Calculated properties

DFT-r2SCAN run on Ca2Sn3PbTe6 [C2] (remark: doubtful) finished: me* = 0.14 m0
DFT-r2SCAN run on Pb3MgS4 [C2/m] finished: me* = 0.27 m0